Computed values

[HSE] La2NbO5 (I4/m), tantalum on the niobium site (Ta_{Nb}), 1 out of 4: ΔE_sub = -0.46 eV
[HSE] In3Se2S2 (C2/m), (010) face, film 5.8 angstroms in thickness (remark: doubtful: it includes the strain energy of another functional's geometry): surface energy = 0.41 J/m^2